Y$_{2}$Sc$_{2}$Si$_{2}$N (I4/mmm, tetragonal) by DFT-PBEsol -> density of electronic states g(E) within roughly 0.2 eV on either side of the Fermi level 0.784 states/eV per atom, Voigt–Reuss–Hill shear modulus 68.33 GPa, aggregate Young's modulus Y (VRH) 168.0 GPa, C$_{11}$ 223.2 GPa, C$_{12}$ 55.47 GPa, C$_{13}$ 44.40 GPa
MgCdSn$_{2}$SbAs$_{3}$ (Cm, monoclinic) by MS1 -> density of electronic states g(E) within roughly 0.2 eV on either side of the Fermi level 0.053 states/eV per atom
CaTiNbIr$_{2}$ (I$\bar{4}$m2, tetragonal) by revTPSS -> density of electronic states g(E) within roughly 0.2 eV on either side of the Fermi level 0.610 states/eV per atom
SrPtZnAl2 (I4mm) by r2SCAN+D3(BJ)-ATM -> density of electronic states g(E) within roughly 0.2 eV on either side of the Fermi level 0.494 states/eV per atom
TiWS2Te2 (P3m1) by optB88-vdW -> density of electronic states g(E) within roughly 0.2 eV on either side of the Fermi level 0.411 states/eV per atom
SrAgIrGe$_{2}$ (I$\bar{4}$m2, tetragonal) by DFT-r2SCAN -> density of electronic states g(E) within roughly 0.2 eV on either side of the Fermi level 0.498 states/eV per atom, unscreened plasma energy averaged over polarisation directions 4.768 eV, free-carrier plasma energy in the ab plane 4.772 eV, unscreened plasma frequency along c 4.761 eV, orientation-averaged ρλ product 14.19 10⁻¹⁶ Ω m², ρλ perpendicular to the c-axis 13.65 10⁻¹⁶ Ω m²
MgTaCu$_{2}$ (Fm$\bar{3}$m, cubic) by WC -> density of electronic states g(E) within roughly 0.2 eV on either side of the Fermi level 0.489 states/eV per atom, Fermi-surface average of v$_{F}$ 4.825 10⁵ m/s
Ge$_{4}$C (R3m, rhombohedral) by DFT-r2SCAN -> density of electronic states g(E) within roughly 0.2 eV on either side of the Fermi level 0.095 states/eV per atom
Ga$_{4}$AlN$_{4}$As (I$\bar{4}$m2, tetragonal), under 20 GPa pressure by DFT (LDA) -> density of electronic states g(E) within roughly 0.2 eV on either side of the Fermi level 0.078 states/eV per atom
Ta$_{3}$CuAl$_{2}$ (Pm, monoclinic) by DFT-r2SCAN -> density of electronic states g(E) within roughly 0.2 eV on either side of the Fermi level 0.539 states/eV per atom, unscreened plasma energy averaged over polarisation directions 3.379 eV, orientation-averaged ρλ product 17.00 10⁻¹⁶ Ω m²
Zr$_{2}$V$_{2}$CN$_{3}$ (Pm, monoclinic) by DFT-r2SCAN -> density of electronic states g(E) within roughly 0.2 eV on either side of the Fermi level 0.353 states/eV per atom
TaV2W2Mo (Amm2) by DFT-PBEsol -> density of electronic states g(E) within roughly 0.2 eV on either side of the Fermi level 0.830 states/eV per atom, Voigt–Reuss–Hill shear modulus 87.55 GPa, aggregate Young's modulus Y (VRH) 235.3 GPa, unscreened plasma energy averaged over polarisation directions 6.720 eV, orientation-averaged ρλ product 6.627 10⁻¹⁶ Ω m², Poisson's ratio from the Hill-averaged bulk and shear moduli 0.344
CdCuSb$_{2}$ (Amm2, orthorhombic) by HISS+SOC -> density of electronic states g(E) within roughly 0.2 eV on either side of the Fermi level 0.261 states/eV per atom, Fermi-surface average of v$_{F}$ 11.94 10⁵ m/s
Ba$_{2}$TiTaO$_{6}$ (Fm$\bar{3}$m, cubic) by WC -> density of electronic states g(E) within roughly 0.2 eV on either side of the Fermi level 0.226 states/eV per atom
CaZn$_{2}$AlSi (Imm2, orthorhombic) by DFT (LDA) -> density of electronic states g(E) within roughly 0.2 eV on either side of the Fermi level 0.190 states/eV per atom
Ag$_{2}$Cu (P6$_{3}$/mmc, hexagonal), lattice parameters set to Pt$_{2}$Cu values by r2SCAN-L -> density of electronic states g(E) within roughly 0.2 eV on either side of the Fermi level 0.264 states/eV per atom
Mg2LiAg (Fm-3m) by r2SCAN+rVV10 -> density of electronic states g(E) within roughly 0.2 eV on either side of the Fermi level 0.320 states/eV per atom, Fermi-surface average of v$_{F}$ 10.88 10⁵ m/s, unscreened plasma energy averaged over polarisation directions 7.672 eV, orientation-averaged ρλ product 9.668 10⁻¹⁶ Ω m²
CaInAuAl (Cmc2$_{1}$, orthorhombic) by HSEsol -> density of electronic states g(E) within roughly 0.2 eV on either side of the Fermi level 0.235 states/eV per atom
MgRh2In (Fm-3m) by TM -> density of electronic states g(E) within roughly 0.2 eV on either side of the Fermi level 0.332 states/eV per atom
hafnium ditelluride (P6$_{3}$mc, hexagonal) by rVV10 -> density of electronic states g(E) within roughly 0.2 eV on either side of the Fermi level 0.276 states/eV per atom
NaAuZn$_{2}$Sn (I4mm, tetragonal) by DFT-r2SCAN -> density of electronic states g(E) within roughly 0.2 eV on either side of the Fermi level 0.425 states/eV per atom
Pt$_{2}$AuZn$_{3}$ (P4/mmm, tetragonal) by DFT-r2SCAN -> density of electronic states g(E) within roughly 0.2 eV on either side of the Fermi level 0.247 states/eV per atom
Lu$_{3}$GaN (Pm$\bar{3}$m, cubic), lattice parameters set to Sc$_{3}$GaN values by DFT-PBEsol -> density of electronic states g(E) within roughly 0.2 eV on either side of the Fermi level 0.280 states/eV per atom, unscreened plasma energy averaged over polarisation directions 3.906 eV, orientation-averaged ρλ product 18.89 10⁻¹⁶ Ω m²
AgPt (P4/nmm, tetragonal), lattice parameters set to RuPt values by WC -> density of electronic states g(E) within roughly 0.2 eV on either side of the Fermi level 0.773 states/eV per atom, Fermi-surface average of v$_{F}$ 4.563 10⁵ m/s